DFT results

CCSD(T)//ωB97X-D3(BJ) run on the gas-phase dissociative ionization e⁻ + In(OMe)2 → In(OMe)⁺ + OCH3 + 2 e⁻ (remark: not checked against measurements) finished: thermochemical threshold energy at 0 K = 9.51 eV
ωB97M(2)//PBE0-D3(BJ) run on gas-phase reaction SnMe3(iPr) → SnMe3 + iPr finished: bond dissociation enthalpy at 298 K = 267.4 kJ/mol
r2SCAN + SOC + Boltzmann transport with a constant mean free path run on TaNiB [Cmcm], r2SCAN structure, axes c < a < b (remark: not checked against measurements) finished: transverse orbital magnetoresistance Δρ/ρ (averaged over three axes, with field times mean free path at 100 T nm) = 1.3 %, transverse orbital magnetoresistance Δρ/ρ (averaged over three axes, with field times mean free path at 1000 T nm) = 48 %, longitudinal orbital magnetoresistance Δρ/ρ (averaged over three axes, with field times mean free path at 100 T nm) = 0.40 %, longitudinal orbital magnetoresistance Δρ/ρ (averaged over three axes, with field times mean free path at 1000 T nm) = 11 %
ωB97M-V/SMD//B3LYP-D4 with 12 explicit outer waters run on [MoOF3(OH)(H2O)](aq), octahedral, S = 0 (remark: a species often fell apart among outer waters) finished: total intrinsic atomic orbital charge on the outer waters = 0.27 e